{"compound": "thermal ALD of CuAl on Al/Cu-terminated η2-CuAl(001) (axes b < c < a) from Cu(hfac)2, then Al(N(CH3)2)3, then H2", "system": "doses: 10 Pa for 2 s then 100 Pa for 10 s then 100 Pa for 10 s, with 5 s purges, hfac: hexafluoroacetylacetonate", "method": "a mean-field microkinetic model on rev-vdW-DF2 (worse than guessing on published processes)", "remark": "this model missed its lab check; the precursor already loosens a ligand as it lands; the model has no sink for the precursor's carbon, so any that stays limits growth; saturation is unsure, as dense layers rebuild the surface; no growth of CuAl, with solid Al2O3 favoured; that may be false, as this functional puts deposition too far uphill; the co-reactant alone keeps depositing its own metal", "net Al atom uptake per ALD cycle at 100 °C [atoms/nm²]": 0.00, "net Cu atom uptake per ALD cycle at 100 °C [atoms/nm²]": 0.00, "net Al atom uptake per ALD cycle at 200 °C [atoms/nm²]": 0.00, "net Cu atom uptake per ALD cycle at 200 °C [atoms/nm²]": 0.00, "net Al atom uptake per ALD cycle at 400 °C [atoms/nm²]": 0.00, "net Cu atom uptake per ALD cycle at 400 °C [atoms/nm²]": 0.00}
{"compound": "thermal ALD of CuAl2 on Al/Cu-terminated θ-CuAl2(101) from [CuI]3, then Al(C2H5)3", "system": "doses: 10 Pa for 2 s then 100 Pa for 10 s, with 5 s purges", "method": "a mean-field microkinetic model on r2SCAN+rVV10//rev-vdW-DF2 (worse than guessing on published processes)", "remark": "this model missed its lab check; growth may be false or begin too cold, as the functionals may put it too far downhill; growth from the precursor alone may be false; saturation is unsure, as dense layers rebuild the surface; unlimited, CVD-like growth from an endless supply of gas, off the film's composition, with solid C favoured", "net Al atom uptake per ALD cycle at 100 °C [atoms/nm²]": 0.00, "net Cu atom uptake per ALD cycle at 100 °C [atoms/nm²]": 32, "net Al atom uptake per ALD cycle at 200 °C [atoms/nm²]": 1.7, "net Cu atom uptake per ALD cycle at 200 °C [atoms/nm²]": 5100, "net Al atom uptake per ALD cycle at 300 °C [atoms/nm²]": 400, "net Cu atom uptake per ALD cycle at 300 °C [atoms/nm²]": 57000}
{"compound": "thermal ALD of RuAl on Al/Ru-terminated RuAl(110) from [RuCl2(CO)3]2, then Al(C2H5)3", "system": "doses: 10 Pa for 2 s then 100 Pa for 10 s, with 5 s purges", "method": "a mean-field microkinetic model on r2SCAN+rVV10//rev-vdW-DF2 (worse than guessing on published processes)", "remark": "this model missed its lab check; growth from the precursor alone may be false; the model has no sink for the precursor's carbon, so any that stays limits growth; the slab's lower magnetic state isn't used; unlimited, CVD-like growth from an endless supply of gas, with solid C favoured; the amount may depend on the film's assumed reach", "net Al atom uptake per ALD cycle at 200 °C [atoms/nm²]": 44, "net Ru atom uptake per ALD cycle at 200 °C [atoms/nm²]": 34}